DFT results

PBEsol run on haydeeite (MgH₆Cu₃O₆Cl₂), phosphorus-for-oxygen substitution, substituted fraction x = 1/18 finished: net spin moment of the cell = 6 μB, largest spin moment on one atom = 0.611 μB
HSE06 run on rhombohedral Al₄C₃, copper-for-aluminum substitution (site 2 of 2), substituted fraction x = 1/16 (remark: doubtful) finished: net spin moment of the cell = 2 μB
PBEsol run on Cu₆MnWSe₈ [P4̄m2, tetragonal], arsenic-for-selenium substitution (next to 3 Cu and 1 Mn), substituted fraction x = 1/16 finished: net spin moment of the cell = 5 μB, largest spin moment on one atom = 2.901 μB
LDA run on β-Li₃TaO₄, palladium-for-lithium substitution (site 1 of 3), substituted fraction x = 1/12 finished: net spin moment of the cell = 0.999 μB, largest spin moment on one atom = 0.690 μB
r2SCAN run on NaCaCrH₆ [F4̄3m, cubic], nickel-for-chromium substitution, substituted fraction x = 1/4 (remark: doubtful: the moment doesn't fit the electron count, so bands are partly filled on this k-mesh) finished: net spin moment of the cell = 9.401 μB, largest spin moment on one atom = 2.177 μB
LDA run on YSc₄N₅ [C2/m, monoclinic], neutral scandium vacancy (site 2 of 2), periodic cell with 30 atoms (remark: doubtful: the moment doesn't fit the electron count, so bands are partly filled on this k-mesh) finished: net spin moment of the cell = 1.154 μB, largest spin moment on one atom = 0.237 μB
WC run on Nb₂O₅ [C2/m, monoclinic], chromium-for-niobium substitution, substituted fraction x = 1/8 finished: net spin moment of the cell = 1 μB, largest spin moment on one atom = 0.855 μB
PBEsol run on CaV₂O₆ [C2/m, monoclinic], chromium-for-vanadium substitution, substituted fraction x = 1/6 finished: net spin moment of the cell = 1 μB, largest spin moment on one atom = 0.737 μB
PBEsol run on orthorhombic MgGeN₂, nickel-for-germanium substitution, substituted fraction x = 1/8 finished: net spin moment of the cell = 2 μB, largest spin moment on one atom = 1.019 μB
r2SCAN+rVV10 run on chalcopyrite CuAlS₂ [I4̄2d, tetragonal], titanium-for-aluminum substitution, substituted fraction x = 1/8 finished: net spin moment of the cell = 1 μB, largest spin moment on one atom = 0.823 μB
r2SCAN+rVV10 run on ZrMnZn₄ [F4̄3m, cubic], neutral manganese vacancy, periodic cell with 24 atoms (remark: doubtful) finished: net spin moment of the cell = 4.55 μB
MS0 run on CaB2SnO6 [R-3], neutral H interstitial, 40-atom cell finished: net spin moment of the cell = 1 μB, largest spin moment on one atom = 0.444 μB
SOGGA11 run on In₆NPAs₄ [Pm, monoclinic], neutral indium vacancy (site 1 of 6), periodic cell with 24 atoms (remark: doubtful: the moment doesn't fit the electron count, so bands are partly filled on this k-mesh) finished: net spin moment of the cell = 0.777 μB, largest spin moment on one atom = 0.182 μB
LDA run on MoO₃-II, phosphorus-for-molybdenum substitution, 25% P substitution finished: net spin moment of the cell = 1 μB, largest spin moment on one atom = 0.290 μB
SOGGA run on Zr₂TiGeO₈ [P2, monoclinic], bismuth-for-germanium substitution, substituted fraction x = 1/4 finished: net spin moment of the cell = 0.999 μB, largest spin moment on one atom = 0.193 μB
r2SCAN run on Ge₂SiN₄ [I4̄2d, tetragonal], aluminum-for-germanium substitution, 25% Al substitution finished: net spin moment of the cell = 1 μB, largest spin moment on one atom = 0.111 μB
SOGGA11 run on orthorhombic GeSe, manganese-for-germanium substitution, substituted fraction x = 1/16 finished: net spin moment of the cell = 5 μB, largest spin moment on one atom = 4.264 μB
r2SCAN run on ordered HgS₀.₁₂₅Te₀.₈₇₅ [Fmm2, orthorhombic], vanadium-for-mercury substitution (site 2 of 4), substituted fraction x = 1/16 (remark: doubtful: the moment doesn't fit the electron count, so bands are partly filled on this k-mesh) finished: net spin moment of the cell = 2.833 μB, largest spin moment on one atom = 2.528 μB
HISS run on Sn₄S₃Se₂Te₃ [Cm, monoclinic], iron-for-tin substitution (next to 3 S, 2 Se and 1 Te), substituted fraction x = 1/8 finished: net spin moment of the cell = 0.595 μB, largest spin moment on one atom = 1.508 μB
r2SCAN run on Na₃GaI₄ [I4/mmm, tetragonal], zinc-for-gallium substitution, substituted fraction x = 1/4 (remark: doubtful: the moment doesn't fit the electron count, so bands are partly filled on this k-mesh) finished: net spin moment of the cell = 0.778 μB, largest spin moment on one atom = 0.387 μB
r2SCAN run on ZnTe [F-43m], Sn substituting for Te, 1 in 16 (remark: doubtful) finished: net spin moment of the cell = 0.250 μB, largest spin moment on one atom = 0.038 μB
rVV10 run on Mg2SnZnO4 [Pmm2], Cu substituting for Zn, 1 in 4 finished: net spin moment of the cell = 1 μB, largest spin moment on one atom = 0.429 μB
vdW-DF2 run on SnGe4O9 [C2], neutral Cu interstitial, 28-atom cell (remark: doubtful: the moment doesn't fit the electron count, so bands are partly filled on this k-mesh) finished: net spin moment of the cell = 0.882 μB, largest spin moment on one atom = 0.208 μB
r2SCAN+D4 run on AlPO4 [Cmcm], neutral P vacancy, 48-atom cell finished: net spin moment of the cell = 5 μB, largest spin moment on one atom = 1.269 μB
LDA run on BeAs₂ [P2₁/c, monoclinic], neutral arsenic vacancy (site 3 of 4), periodic cell with 48 atoms (remark: doubtful: the moment doesn't fit the electron count, so bands are partly filled on this k-mesh) finished: net spin moment of the cell = 0.687 μB, largest spin moment on one atom = 0.146 μB
TASK run on KReO4 [C2/c], Sr substituting for K, 1 in 4 finished: net spin moment of the cell = 1 μB, largest spin moment on one atom = 0.313 μB
optB88-vdW run on ZnN₂H₄Te [P2₁, monoclinic], neutral hydrogen vacancy (site 1 of 4), periodic cell with 32 atoms finished: net spin moment of the cell = 1 μB, largest spin moment on one atom = 0.525 μB
r2SCAN run on Pt2NiGa [P4/mmm], Sn substituting for Ga, 1 in 8 (remark: doubtful: the cells may be in different spin or electronic states, so their differences needn't come from the stated change) finished: net spin moment of the cell = 6.665 μB
HISS run on shandite Co₃Sn₂Se₂ [R3̄m, rhombohedral], neutral cobalt vacancy, periodic cell with 28 atoms (remark: doubtful) finished: net spin moment of the cell = 15 μB
DSH run on Bi₂OS₂ [P4/nmm, tetragonal], carbon-for-sulfur substitution (4-fold site), 12.5% C substitution (remark: doubtful) finished: net spin moment of the cell = 2 μB, largest spin moment on one atom = 1.475 μB
r2SCANh run on Cd₃Zn₂Se₄Te [Imm2, orthorhombic], neutral tellurium-on-cadmium antisite defect (next to 2 Se and 2 Te), periodic cell with 30 atoms (remark: doubtful: the moment doesn't fit the electron count, so bands are partly filled on this k-mesh) finished: net spin moment of the cell = 1 μB, largest spin moment on one atom = 0.304 μB
r2SCAN run on KAgZrF₆ [P312, trigonal], neutral silver self-interstitial, periodic cell with 27 atoms finished: net spin moment of the cell = 1 μB, largest spin moment on one atom = 0.109 μB